Q: What does r2SCAN give for TiZn2Al5 (C2/m, #12) (biaxially strained by +2% in the (010) plane)?
A: The a-axis lattice constant is 17.27 Å, the length of lattice vector b is 3.821 Å, the lattice parameter c is 3.973 Å, the crystal density is 3.996 g cm⁻³, the mean nearest-neighbour (NN) spacing is 2.669 Å and the minimum distance from Al to its nearest neighbors is 2.593 Å.